At the rev-vdW-DF2 level, the reaction Al(CH3CH(CH2)CH3)3I* + TiI3* → Al(CH3CH(CH2)CH3)2I* + Ti(CH3CH(CH2)CH3)I3* on Al-terminated γ-TiAl(110) shows a TS Al···C distance (bond cleavage) of 2.48 Å, a length of the forming C-Ti bond in the transition state of 2.44 Å, an abs(ν_imag) at the TS, rigid slab of 247 cm-1, a Bader charge on the adsorbate in the transition state (net) of -1.39 e and a zero-point energy correction to the forward activation energy of -0.02 eV.

At the rev-vdW-DF2 level, dissociation of adsorbed Al(CH3CH(CH2)CH3) into adsorbed Al and adsorbed CH3CH(CH2)CH3 on Al/Rh-terminated RhAl(110) shows a TS Al···C distance (bond cleavage) of 2.64 Å, an abs(ν_imag) at the TS, rigid slab of 113 cm-1, a Bader charge on the adsorbate in the transition state (net) of 0.41 e and a zero-point energy correction to the forward activation energy of -0.07 eV.

According to rev-vdW-DF2, the reaction Al(Me-amd)(CH3)* → Al(Me-amd)* + CH3* on Al/Sc-terminated Al3Sc(111) (Me-amd: N,N'-dimethylacetamidinate) has a TS Al···C distance (bond cleavage) of 2.48 Å, an abs(ν_imag) at the TS, rigid slab of 111 cm-1, a Bader charge on the adsorbate in the transition state (net) of -0.70 e and a zero-point energy correction to the forward activation energy of -0.03 eV.

According to rev-vdW-DF2, the reaction Al(dmap)(CH3)* → Al(dmap)* + CH3* on Al-terminated θ-CuAl2(001) (dmap: 1-dimethylamino-2-propoxide) has a TS Al···C distance (bond cleavage) of 2.52 Å, an abs(ν_imag) at the TS, rigid slab of 95 cm-1, a Bader charge on the adsorbate in the transition state (net) of -0.52 e and a zero-point energy correction to the forward activation energy of -0.02 eV.

According to rev-vdW-DF2, Al(CH3CH(CH2)CH3)3F* + TaF4* → Al(CH3CH(CH2)CH3)2F* + Ta(CH3CH(CH2)CH3)F4* on the Al-terminated Al3Ta(110) surface (remark: the barrier may be too low, as DFT didn't follow the whole path) has a TS Al···C distance (bond cleavage) of 2.34 Å, a length of the forming C-Ta bond in the transition state of 2.50 Å, an abs(ν_imag) at the TS, rigid slab of 402 cm-1, a Bader charge on the adsorbate in the transition state (net) of -2.33 e and a zero-point energy correction to the forward activation energy of 0.03 eV.

At the rev-vdW-DF2 level, Al(C2H5)Cl2* → AlCl2* + C2H5* on Al/Ni-terminated NiAl(110) shows a TS Al···C distance (bond cleavage) of 2.89 Å, an abs(ν_imag) at the TS, rigid slab of 70 cm-1, a Bader charge on the adsorbate in the transition state (net) of -0.28 e and a zero-point energy correction to the forward activation energy of -0.02 eV.

According to rev-vdW-DF2, the reaction Al(EtCp)Cl* → AlCl* + (EtCp)* on Al/Ir-terminated IrAl(110) has a TS Al···C distance (bond cleavage) of 2.46 Å, an abs(ν_imag) at the TS, rigid slab of 95 cm-1, a Bader charge on the adsorbate in the transition state (net) of 0.66 e and a zero-point energy correction to the forward activation energy of -0.03 eV.